PBE0 predicts that LaZrF<sub>7</sub> (P2<sub>1</sub>, No. 4) has a magnetization M of 0.00 μ_B/atom.

r²SCAN gives Mn<sub>2</sub>RhCu<sub>3</sub> (P4/mmm, No. 123) a magnetization M of 0.05 μ_B/atom.

PBEsol gives Zr2Nb4Mn12Ga9C9 (C2/m) (remark: the magnetic order is undecided) a magnetization M of 0.00 μ_B/atom.

r²SCAN predicts that Au<sub>2</sub>InSn<sub>2</sub>Si<sub>3</sub> (R-3m, No. 166) has a magnetization M of 0.00 μ_B/atom.

r²SCAN predicts that FeCoPt<sub>2</sub> (P4/mmm, No. 123) has a magnetization M of 1.49 μ_B/atom.

r²SCAN predicts that Co<sub>2</sub>GaGe (P-6m2, No. 187) has a magnetization M of 0.00 μ_B/atom.

r²SCAN gives NaTiHg (Pbcm) a magnetization M of 0.00 μ_B/atom.

r2SCAN+rVV10 gives NbSbSe4 (P4122) a magnetization M of 0.00 μ_B/atom.

r²SCAN predicts that NbWCo<sub>2</sub> (R3m, No. 160) (remark: the magnetic order is undecided) has a magnetization M of 0.00 μ_B/atom.

r²SCAN predicts that La2Sc3Ni5 (Cmcm) has a magnetization M of 0.00 μ_B/atom.

r2SCAN+rVV10 gives CaMg<sub>4</sub>Te<sub>5</sub> (P6<sub>3</sub>/mmc, No. 194) a magnetization M of 0.00 μ_B/atom.

r2SCAN+rVV10 gives PdIn<sub>2</sub>Se<sub>4</sub> (P-1, No. 2) a magnetization M of 0.00 μ_B/atom.

r²SCAN gives Mo<sub>3</sub>BN<sub>5</sub> (P1, No. 1) a magnetization M of 0.03 μ_B/atom.

r2SCAN+rVV10 predicts that SnMoN<sub>2</sub> (Pca2<sub>1</sub>, No. 29) has a magnetization M of 0.00 μ_B/atom.

r²SCAN gives bismuth(III) oxide (Pmn2<sub>1</sub>, No. 31) a magnetization M of 0.00 μ_B/atom.

r²SCAN gives In<sub>9</sub>B (C2/m, No. 12) a magnetization M of 0.00 μ_B/atom.

r2SCAN+rVV10 predicts that Rb<sub>3</sub>TlAt<sub>4</sub> (R-3m, No. 166) has a magnetization M of 0.00 μ_B/atom.

r²SCAN predicts that YScFe<sub>2</sub>CoIr (Cm, No. 8) has a magnetization M of 0.99 μ_B/atom.

vdW-DF3-opt2 predicts that CuSbTeS (Pnma) has a magnetization M of 0.00 μ_B/atom.

r2SCAN+rVV10 gives CuTiSbS<sub>4</sub> (P3m1, No. 156) (remark: the magnetic order is undecided) a magnetization M of 0.05 μ_B/atom.

r²SCAN predicts that MnFeB (C2/c, No. 15) has a magnetization M of 0.00 μ_B/atom.

r2SCAN+rVV10 gives Cr2Se2S (P21/m) a magnetization M of 0.00 μ_B/atom.

r²SCAN gives YZn2MoO6 (Pca21) (remark: the magnetic order is undecided) a magnetization M of 0.04 μ_B/atom.

r2SCAN+rVV10 gives Ta<sub>2</sub>S<sub>5</sub> (C2/m, No. 12) a magnetization M of 0.00 μ_B/atom.

r²SCAN gives SbB<sub>2</sub>O<sub>2</sub>F<sub>5</sub> (P-1, No. 2) a magnetization M of 0.00 μ_B/atom.

r²SCAN predicts that Cu<sub>4</sub>MoO<sub>5</sub> (P4/nmm, No. 129) has a magnetization M of 0.00 μ_B/atom.

r²SCAN gives B2 nickel monoaluminide (Pm-3m, No. 221) a magnetization M of 0.00 μ_B/atom.

r2SCAN+U gives CaCu3HfTc3O12 (P1) a magnetization M of 0.00 μ_B/atom.

r²SCAN predicts that MnFeSi2 (P21) has a magnetization M of 0.79 μ_B/atom.

r2SCAN+rVV10 gives BiGaO3 (Cm) a magnetization M of 0.00 μ_B/atom.

r²SCAN predicts that Cr7Ge (P4/mmm) has a magnetization M of 0.25 μ_B/atom.

r²SCAN gives Ga4O3 (R-3m) a magnetization M of 0.00 μ_B/atom.